With strained cells' levels (r2SCAN, without spin-orbit coupling), we obtain for tetragonal CuBS2 [I-42d, No. 122] an electron deformation potential of 3.1 eV.
With strained cells' levels (r2SCAN, without spin-orbit coupling), we obtain for monoclinic Lu2WO6 [P2/c, No. 13] an electron deformation potential of 0.8 eV.
With strained cells' levels (r2SCAN, without spin-orbit coupling), we obtain for monoclinic K2ThS3 [C2/m, No. 12] an electron deformation potential of 2.9 eV.
With strained cells' levels (r2SCAN, without spin-orbit coupling), we obtain for tetragonal CuMg2GaSe4 [I-42m, No. 121] an electron deformation potential of 4.0 eV.
Calculations on ilmenite-type ZnTiO3 [R-3] with strained cells' levels (r2SCAN, without spin-orbit coupling) yield an electron deformation potential of 1.3 eV.
Calculations on chalcopyrite copper thiogallate [I-42d, No. 122] with strained cells' levels (r2SCAN, without spin-orbit coupling) yield an electron deformation potential of 7.0 eV.
Calculations on tetragonal CuMg2AlSe4 [I-42m, No. 121] with strained cells' levels (r2SCAN, without spin-orbit coupling) yield an electron deformation potential of 4.3 eV.
Calculations on orthorhombic La3BiO7 [Cmcm, No. 63] with strained cells' levels (r2SCAN, without spin-orbit coupling) yield an electron deformation potential of 3.2 eV.